First-principles data

| crystal | symmetry | system | method | remark | result |
|---|---|---|---|---|---|
| NiH(tmeda)Cl adsorbed on Al/Ni-terminated NiAl(110) | - | tmeda: tetramethylethylenediamine | rev-vdW-DF2 | - | length of the C–C bond in the adsorbed state 1.51 Å; nickel–chlorine bond length in the adsorbate 2.34 Å; nickel–hydrogen bond length in the adsorbate 1.56 Å |
| bare W(100) | - | one impact of a neutral 15 eV He atom, incident along the normal, on a line that passes 1.87 Å from W at the top and 0.60 Å from W 1.5 Å below the top, slab at 0 K, at the moment of the greatest force on the projectile | r2SCAN+rVV10 on r2SCAN geometries | not checked against measurements; one trajectory, not a mean | potential energy U, with U = 0 for the slab at rest and the projectile infinitely far away 11.34 eV |
| InGaZnO$_4$ in the amorphous phase | - | O atom (bonded to 1 In, 1 Ga and 2 Zn; 2.97 Å from the defect) at an O vacancy (charge 0; the missing O was bonded to 1 In and 2 Zn; nearest metals Zn at 1.9 Å, In at 1.9 Å, Zn at 2.3 Å, Ga at 2.8 Å and Ga at 3.0 Å) | LAK on r2SCAN geometries | such values missed their lab check; a learned potential made the glass | ¹⁷O C_Q -2.73 MHz |
| clean NiSi(010) (Pnma setting, b the shortest axis) | - | C atom (in C4F6, which has no bond to the surface; bonded to 2 F and 2 C; one of 2 alike) of reacted octafluorocyclobutane (split into C4F6 (with no bond to the surface) and 2 × F (on Si)), 0.89 nm⁻² coverage | r2SCAN on r2SCAN+rVV10 geometries | the thin slab distorts; the surface is metastable, as it has a lower form; other products may be lower; a charge-transfer final state, so the main line may lie higher | Bader charge on C in the core-hole state, including the charge of the hole 0.25 e; adsorbate's uptake of Bader electrons in response to core ionisation (overstates the charge transfer) 0.52 |
| interstitial H in amorphous In-Ga-Zn oxide (In:Ga:Zn = 1:1:2) | - | 162-atom sample no. 6, Fermi level at the conduction band minimum, against ½H2 | HSE06 | a learned potential made the glass; not checked against measurements; includes a lasting rearrangement of the glass | energy of formation at the most favourable site as a hydroxyl group with two neighbouring trapped electrons (charge -1) 0.00 eV |
| SiCH3(ads) on Si-terminated t-MoSi2(112) (O precoverage = 14.5 nm⁻²) | - | surface cell area 1.24 nm² | optB88-vdW//rev-vdW-DF2 | the same calculation in rev-vdW-DF2 missed its lab check on clean surfaces; the surface itself rearranges; the layer rearranges into a higher form than its reference, and a lower one may exist; the layer has a lower arrangement that the search missed; may include a further rebuilding of the surface | formation energy (gas-phase references: CH$_4$, SiH$_4$, H$_2$) 1.22 eV; ΔΔE_ads vs. clean surface (positive = weaker binding) 1.23 eV |
| RuO4 adsorbed on α-cristobalite SiO2(101) with 4.9 Si-CH3 per nm² | - | coverage 0.61 per nm², intact | r2SCAN+rVV10 | at best metastable, as a reacted form is lower in r2SCAN+rVV10 | net atoms-in-molecules (Bader) charge on the adsorbate -0.04 e; vacuum energy level shift on adsorption 0.07 eV |
| alpha-aluminium oxide | R$\bar{3}$c | mercury-for-aluminum substitution, minimum-energy configuration at every charge state | HSE06 | the supercell may bias an open shell's anisotropy; not checked against measurements | formation energy sensitivity to equibiaxial tensile strain in the (001) plane for the defect with charge 0, ∂E$_{form}$/∂ε -359 meV/%; strain derivative of the defect formation energy for uniaxial stress along [100] (tensile strain positive), charge state 0, minimum over defect orientations -156 meV/%; strain derivative of the defect formation energy for uniaxial stress along [100] (tensile strain positive), charge state 0, maximum over defect orientations -99 meV/% |
| cubic gallium(III) arsenide | - | nitrogen-for-arsenic substitution next to the gallium vacancy, charge -2, spin 1/2, about C1 symmetry, nucleus: Ga with 4 As at 2.47 to 2.50 Å, 5.77 Å from the atom with the most spin | DD-PBE0 on HSE06 geometries | the isotropic part lacks core polarization | gallium-69 contact hyperfine constant 41.5 MHz; anisotropic part (A∥ − a$_{iso}$)/2 of the ⁶⁹Ga hyperfine interaction 10.1 MHz |
| gas-phase reaction SiHMe(OEt)2 → SiH(OEt)2 + Me | - | - | ωB97M-V//PBE0-D3(BJ) | - | BDE at 298 K 406.2 kJ mol⁻¹; ΔG$_{rxn}$ at 298 K and 1 bar 355 kJ mol⁻¹; ΔG$_{rxn}$ at 500 K and 1 bar 320 kJ mol⁻¹; ΔG$_{rxn}$ at 700 K and 1 bar 286 kJ mol⁻¹ |
| β-silicon nitride | - | osmium-for-silicon substitution, overall spin moment 1 μB when the defect charge is -5, 0 μB when it is -6 | r2SCAN | an unsure charge correction; such values missed their lab check | E(q = -5, R$_{eq}$ of q = -6) − E(q = -5, R$_{eq}$ of q = -5) 0.63 eV; Huang-Rhys parameter for charge state -5, from the relaxed geometry of charge state -6 11; accepting-mode phonon energy ħΩ for charge state -5, along the -5/-6 configuration coordinate 44 meV; E(q = -6, R$_{eq}$ of q = -5) − E(q = -6, R$_{eq}$ of q = -6) 0.63 eV; Huang-Rhys parameter for charge state -6, from the relaxed geometry of charge state -5 11; accepting-mode phonon energy ħΩ for charge state -6, along the -5/-6 configuration coordinate 46 meV |
| (Lu, Ta) co-doped monoclinic ZrO$_2$ (P21/c) with 3.12% Lu and 3.12% Ta on the cation sites | - | fully relaxed Zr$_{30}$LuTaO$_{64}$ supercell, one special quasi-random structure | r2SCAN+rVV10 | - | O effective coordination number 3.4; mean interatomic distance from O to its bonded neighbors 2.141 Å |
| niobium nitride Nb$_4$N$_3$ | I4/mmm | - | optB86b-vdW on r2SCAN geometries | - | formation energy per atom -1.2 eV atom⁻¹ |
| isolated neutral Li–Zr diatomic system | - | lowest-energy electronic solution found, classical scattering integral over the repulsive part of the pair potential, energy as E$_{CM}$ | scalar-relativistic Hartree-Fock | not checked against measurements | transport cross-section σ$_{tr}$ at E = 100 eV 2.09 Å²; transport cross-section σ$_{tr}$ at E = 300 eV 1.04 Å²; transport cross-section σ$_{tr}$ at E = 1000 eV 0.436 Å²; transport cross-section σ$_{tr}$ at E = 3000 eV 0.160 Å² |
| water-induced Si–F bond scission in the SiH$_2$(SiH$_3$)–F cluster model of post-halogen-etch Si in aqueous media | - | model with 3 extra explicit waters, reacting associatively in pure water | PBE0-D3(BJ)/SMD//B3LYP-D4 | this method missed its lab check; the change with temperature is unreliable | log10 of the Eyring rate constant per bond (s⁻¹) in pure water at 80 °C 2.6; log10 of the Eyring rate constant per bond (s⁻¹) in pure water at 160 °C 3.0 |
| bare Ru(0001) | - | ordered monolayer of the phosphonic acid C12H24F3O3P (R-PO(OH)2 → RPO3H* + ½ H2, R = 12,12,12-trifluorododecyl), 3.97 molecules per nm², 1 per cell | rev-vdW-DF2 | - | number of tail bonds in the gauche conformation 0 per cell; mean number of surface anchoring bonds 3 per molecule; average distance from the adsorbate's O to the surface Ru atoms it is bonded to 2.25 Å |
| amorphous oxide of In and Zn in the atomic ratio 1:3 | - | Zn atom (bonded to 4 O and 1 H; to 4 O without the defect; 1.74 Å from the defect) at interstitial H (charge -1; as H on metal; nearest metals Zn at 1.7 Å, Zn at 1.7 Å, Zn at 2.9 Å, In at 2.9 Å and Zn at 3.1 Å) | HSE06 on r2SCAN geometries | such values missed their lab check; a learned potential made the glass; usually not the lowest form at this charge | ⁶⁷Zn quadrupole coupling constant (C_Q) 24.9 MHz |
| the aqueous cleavage of the Si-Si bond of Si(SiH3)2(OH)-SiH3 (a cluster model of silicon) by water | - | 4 further explicit waters, in pure water, associative path | ωB97M-V/SMD//B3LYP-D4 | this method missed its lab check; the change with temperature is unreliable | Gibbs free energy barrier at 80 °C (largest rise from the reactants or any preceding minimum) 112.1 kJ mol⁻¹; log10 of the Eyring rate constant per bond (s⁻¹) in pure water at 80 °C -3.7; Gibbs free energy barrier at 160 °C (largest rise from the reactants or any preceding minimum) 126.7 kJ mol⁻¹; log10 of the Eyring rate constant per bond (s⁻¹) in pure water at 160 °C -2.3 |
| zinc-blende GaP | F-43m | Tc on Ga's site, net spin 1 μB at charge +1 and 0 μB at charge 0 | r2SCAN + one-dimensional multiphonon theory with HSE06 coupling | other routes probably dominate; such values missed their lab check badly, and real capture can be far faster | hole trapping cross-section at 300 K, direct multiphonon mechanism, trap charge 0 before capture 6e-18 cm² |
| wurtzite zinc(II) oxide | - | lithium-for-zinc substitution next to the oxygen vacancy, charge +1, atom: Zn with 3 O at 1.89 to 1.90 Å, 2.4 Å from the defect | r2SCAN | - | ground-state partial charge on zinc from Bader analysis 1.20 e; Zn Bader charge variation ΔQ with respect to the perfect lattice -0.07 e |
| amorphous HfO$_2$ surface with 6.7 OH groups per nm² | - | band of the O-H stretch of hydrogen-bonded OH bonded to two Hf (the higher in wavenumber of 2 such; one mode per cell), 1.2 nm² per periodic cell | rev-vdW-DF2 | one small patch, and a learned potential made the glass | average length of the stretching bonds 0.993 Å |
| gas-phase dissociative ionization e⁻ + AlMe2(NH3) → AlMe(NH3)⁺ + CH3 + 2 e⁻ | - | - | ωB97M-V//ωB97X-D3(BJ) | not checked against measurements | reaction threshold energy from thermochemistry at 0 K 8.49 eV |
| Al(CH$_3$CH(CH$_2$)CH$_3$)2* → Al(CH$_3$CH(CH$_2$)CH$_3$)* + CH$_3$CH(CH$_2$)CH$_3$* on the Al/Ir-terminated IrAl(110) surface | - | - | r2SCAN+rVV10//rev-vdW-DF2 | the same calculation in rev-vdW-DF2 missed its lab check | forward barrier E$_a$,fwd, referenced to the adsorbed reactant 0.43 eV |
| gaseous AsH2(OEt)⁺ | - | doublet, cation of: ethoxyarsine | ωB97X-D3(BJ) | - | zero-point energy correction 2.364 eV |